DFT results

Crystal, Symmetry, System, Functional, Remark, Substitution energy E_sub [eV]
ordered MgZr0.5Ti0.5N2, P2/m, "substitutional Sc impurity at the Zr site (ScZr), 1 in every 4 substituted", DFT (r2SCAN), -, 1.08
triclinic CaSi2O5, -, "substitutional Sn impurity at the Si site (SnSi) (site 5 of 5), 1 in every 8 substituted", DFT (PBEsol), -, 5.20
La2Au4ZnGa3, C222, "Zr substituting for La, 1 in 6", hybrid DFT (HSE06), doubtful: it includes the strain energy of another functional's geometry, 2.14
LaPtAs, P63/mmc, "Zn substituting for As, 1 in 12", r2SCAN+rVV10, -, 1.93
In3SbTe2 (IST), P-3m1, "substitutional P impurity at the Te site (PTe), 1 in every 8 substituted", DFT (PBEsol), -, 0.77
V2GaC, P63/mmc, "Cr substituting for V, 1 in 16", r2SCAN+rVV10, -, 1.14
ordered CuIn0.75Al0.25Se2, P1, "substitutional Ge impurity at the In site (GeIn) (site 3 of 3), 1 in every 6 substituted", DFT (r2SCAN), doubtful, 1.72
Ir1 Mg4 Zn1, I4/mcm, "substitutional Pt impurity at the Ir site (PtIr), 1 in every 8 substituted", DFT (LDA), doubtful: it includes the strain energy of another functional's geometry, -0.85
alpha-gallium oxide, R-3c, "substitutional Bi impurity at the Ga site (BiGa), 1 in every 16 substituted", DFT (LDA), doubtful: it includes the strain energy of another functional's geometry, 3.65
La1 Pd2 Y1, P4/mmm, "substitutional Ni impurity at the Pd site (NiPd), 1 in every 16 substituted", DFT (r2SCAN), -, 1.23
Sn1 Ti3, Pm-3m, "substitutional Na impurity at the Sn site (NaSn), 1 in every 8 substituted", vdW-DF-C09, doubtful: it includes the strain energy of another functional's geometry, 3.74
Zr2Ir6B, P4/mmm, "W substituting for Zr, 1 in 8", PET-MAD-S 1.6 (machine-learned potential), -, 2.90
Ba4 Ga5 In1 Sr1, P-6m2, "substitutional Al impurity at the Ga site (AlGa) (3-fold site), 1 in every 20 substituted", DFT (r2SCAN), -, 0.41
gamma′-Pt3Al, -, "substitutional Ga impurity at the Al site (GaAl), 1 in every 8 substituted", rev-vdW-DF2, doubtful: it includes the strain energy of another functional's geometry, 1.07
HgZn5Se3Te3, P3m1, "P substituting for Se (site 2 of 3), 1 in 12", DFT (LDA), -, 1.60
Mg5Rh2Pt, Pbam, "Co substituting for Pt, 1 in 4", DFT (PBEsol), -, 2.34